| Crystal | Symmetry | Functional | Remark | Bulk modulus [GPa] |
|---|---|---|---|---|
| BeZnCdTe3 | Cc | HISS | - | 52 |
| NbAsS | Immm, orthorhombic | PET-MAD-S 1.6 (machine-learned potential) | - | 115 |
| V3TaRu2 | P4/mmm | DFT (PBEsol) | - | 248 |
| Zn4Hg2Se2TeS3 | C2, monoclinic | DFT (r2SCAN) | - | 62 |
| Sn2GeSiO8 | C2/m | SevenNet-0+D3(BJ) (machine-learned potential) | - | 229 |
| ZrRhPdAu | Pmmm, orthorhombic | MACE-MPA-0 (machine-learned potential) | - | 199 |
| TaRu2Ti | Fm-3m, cubic | DFT (r2SCAN) | - | 251 |
| Sc3In2YN6 | P2/m, monoclinic | DFT (PBEsol) | - | 190 |
| Zn2In | Cmcm, orthorhombic | HSE12 | doubtful: the cell is unstable against strain in DFT | 59 |
| Sc4InAl2N7 | R3m | DFT (PBEsol) | - | 218 |
| Mo3Cu | P2/m | DFT (PBEsol) | - | 245 |
| YPd2Si2 | I4/mmm, tetragonal | DFT (PBEsol) | - | 145 |
| MgGe3S2Se2 | R-3m, rhombohedral | MACE-MPA-0 (machine-learned potential) | - | 66 |
| CdSbP | C2 | MACE-MPA-0 (machine-learned potential) | - | 30 |
| Ta3NbPt4 | Fmm2 | DFT (PBEsol) | - | 266 |
| Ca4SbTe2Cl | I4/mmm, tetragonal | PET-MAD-S 1.6 (machine-learned potential) | - | 35 |
| Al6TeSe5 | C2/m, monoclinic | SevenNet-l3i5 (machine-learned potential) | - | 61 |
| ZrCuNi3Ga | R3m, rhombohedral | PET-OMat-S (machine-learned potential) | - | 154 |
| Sc2GaAlN4 | P3m1 | DFT (PBEsol) | - | 164 |
| CdHg3Zn4Se8 | P3m1 | Stillinger-Weber (force field) | - | 59 |
| YLuB2 | P-1, triclinic | DFT (PBEsol) | - | 74 |
| Mn2Co | P-3m1, trigonal | DFT (r2SCAN) | doubtful | 109 |
| K2GaH5 | P4/mmm | DFT (LDA) | - | 27 |
| LaCu2Au | P4/mmm, tetragonal | hybrid DFT (HSE06) | - | 62 |
| Pb5SnTe6 | C2/m, monoclinic | rev-vdW-DF2 | - | 39 |
| YAlSn | P-6m2, hexagonal | PET-OMat-S (machine-learned potential) | - | 66 |
| Hf2CoSn3 | Cmmm, orthorhombic | DFT (PBEsol) | - | 100 |
| Ba2SeH2 | I4/mmm, tetragonal | PET-OMat-S+D3(BJ) (machine-learned potential) | - | 36 |
| LaPtTe | P-6m2, hexagonal | rev-vdW-DF2 | - | 88 |
| CaRhP | P6_3/mmc, hexagonal | hybrid DFT (HSE06) | - | 99 |
| ZrSe2 | P2_1/m, monoclinic | DFT (PBEsol) | - | 69 |
| Ba2Au | Cmce, orthorhombic | PET-MAD-S 1.6 (machine-learned potential) | - | 15 |